Calculated properties

splitting of surface-bound SiH3Cl into surface-bound SiH3 and one chlorine adatom on the Si termination of C54-TiSi2(111) precovered with N(CH3)2 at an areal density of 3.7 nm⁻², slab area 1.36 × 10⁻¹⁴ cm² per cell
functional: rev-vdW-DF2
remark: this method missed its lab check on clean surfaces' barriers; the layer rearranges into a higher form than its reference, and a lower one may exist
reverse reaction barrier with respect to separately adsorbed products: 0.96 eV
apparent activation energy relative to the gas-phase reactant: 0.45 eV
coverage-induced shift of the transition-state energy from its clean-surface value, both relative to the gas phase: 0.52 eV

the reaction Rh(C2H4)2* → Rh(C2H4)* + C2H4* on Al/Rh-terminated RhAl(110) precovered with 5.9 AlCl per nm², 1.01 nm² cell
functional: RPBE//rev-vdW-DF2
remark: an adsorbed state may be short-lived; the barrier may be too high, as the path starts above the reactants' lowest state; the layer rearranges into a higher form than its reference, and a lower one may exist; the barrier may be too low, as DFT didn't follow the whole path
reverse reaction barrier with respect to separately adsorbed products: 3.05 eV

N2H4(ad) → 2 NH2(ad) on Ir(211) (NH precoverage: 9.1 nm⁻²), slab area 1.09 × 10⁻¹⁴ cm² per cell
functional: r2SCAN+rVV10//rev-vdW-DF2
remark: the same calculation in rev-vdW-DF2 missed its lab check on clean surfaces' barriers; the layer rearranges into a higher form than its reference, and a lower one may exist; the barrier may be too high, as the path starts above the reactants' lowest state; the saddle has no imaginary mode on a rigid slab; the barrier may be too low, as DFT didn't follow the whole path
reverse reaction barrier with respect to separately adsorbed products: 2.28 eV

the reaction H2* + I* → HI* + H* on Al-terminated Al3Ti(110) precovered with 6.4 I per nm², 1.4 nm² cell
functional: r2SCAN+rVV10//rev-vdW-DF2
remark: the same calculation in rev-vdW-DF2 missed its lab check on clean surfaces' barriers; the layer has a lower arrangement that the search missed; the surface itself rearranges; a reactant or product has no intact minimum
reverse reaction barrier with respect to separately adsorbed products: 0.98 eV